Calculated properties

Task: estimate the transition-state theory on PBEsol result for an isolated Ir adatom on one pseudomorphic Ir layer grown on Cu(111) (remark: not checked against measurements; the adatom is partly embedded, or the surface buckles under it; the added element's arrangement is assumed; the prefactor is assumed, and may be tenfold off).
Answer: per-path rate constant for adatom exchange with a surface atom at 25 °C 0.0077 s⁻¹, per-path rate constant for adatom exchange with a surface atom at 100 °C 9.5 s⁻¹, per-path rate constant for adatom exchange with a surface atom at 250 °C 35000 s⁻¹ and per-path rate constant for adatom exchange with a surface atom at 400 °C 3.5e+06 s⁻¹

Task: estimate the transition-state theory on PBEsol with r²SCAN+rVV10's prefactor result for a single Cu adatom on two layers of pseudomorphic Ag on Mo(110) (remark: not checked against measurements; the added element's arrangement is assumed; the prefactor is assumed, and may be tenfold off).
Answer: per-path rate constant for adatom exchange with a surface atom at 25 °C 0.061 s⁻¹, per-path rate constant for adatom exchange with a surface atom at 100 °C 35 s⁻¹, per-path rate constant for adatom exchange with a surface atom at 250 °C 48000 s⁻¹ and per-path rate constant for adatom exchange with a surface atom at 400 °C 2.6e+06 s⁻¹

Task: estimate the transition-state theory on RPBE with r²SCAN+rVV10's prefactor result for the Mo monomer on Ta(110) with a quarter of the first-layer atoms replaced by Pd (remark: not checked against measurements; the added element's arrangement is assumed; the prefactor is assumed, and may be tenfold off).
Answer: per-path rate constant for adatom exchange with a surface atom at 25 °C 9.8e-05 s⁻¹, per-path rate constant for adatom exchange with a surface atom at 100 °C 0.23 s⁻¹, per-path rate constant for adatom exchange with a surface atom at 250 °C 1600 s⁻¹ and per-path rate constant for adatom exchange with a surface atom at 400 °C 220000 s⁻¹

Q: What does transition-state theory on r²SCAN+rVV10 give for a single Mo adatom on Au(1 ML, pseudomorphic)/W(110) (remark: not checked against measurements; the added element's arrangement is assumed; the prefactor is assumed, and may be tenfold off)?
A: The per-path rate constant for adatom exchange with a surface atom at 25 °C is 160 s⁻¹, the per-path rate constant for adatom exchange with a surface atom at 100 °C is 18000 s⁻¹, the per-path rate constant for adatom exchange with a surface atom at 250 °C is 3.6e+06 s⁻¹ and the per-path rate constant for adatom exchange with a surface atom at 400 °C is 6.9e+07 s⁻¹.

Q: What does transition-state theory on PBEsol with r²SCAN+rVV10's prefactor give for the Ru adatom on pseudomorphic 2 ML Cu/Ir(111) (remark: not checked against measurements; the adatom is metastable, as it's lower once it enters or rearranges the surface; it's partly embedded in the top layer; the added element's arrangement is assumed; the prefactor is assumed, and may be tenfold off; only a scale, as the barrier is under 3 kT)?
A: The per-path rate constant for adatom exchange with a surface atom at 250 °C is 5.1e+11 s⁻¹ and the per-path rate constant for adatom exchange with a surface atom at 400 °C is 8.4e+11 s⁻¹.

Task: estimate the transition-state theory on PBEsol result for a Pd monomer on Pt(110) (remark: the same calculation in r2SCAN+rVV10 missed its lab check on barriers; the prefactor is assumed, and may be tenfold off).
Answer: per-path rate constant for adatom exchange with a surface atom at 25 °C 0.00012 s⁻¹, per-path rate constant for adatom exchange with a surface atom at 100 °C 0.22 s⁻¹, per-path rate constant for adatom exchange with a surface atom at 250 °C 1200 s⁻¹ and per-path rate constant for adatom exchange with a surface atom at 400 °C 150000 s⁻¹

Q: What does transition-state theory on PBEsol give for a single Ru adatom on the Ru_0.75Ge_0.25 surface alloy on Ru(0001) (alloyed in the top layer only) (remark: not checked against measurements; the added element's arrangement is assumed; the prefactor is assumed, and may be tenfold off)?
A: The per-path rate constant for adatom exchange with a surface atom at 25 °C is 1.3 s⁻¹, the per-path rate constant for adatom exchange with a surface atom at 100 °C is 420 s⁻¹, the per-path rate constant for adatom exchange with a surface atom at 250 °C is 310000 s⁻¹ and the per-path rate constant for adatom exchange with a surface atom at 400 °C is 1.2e+07 s⁻¹.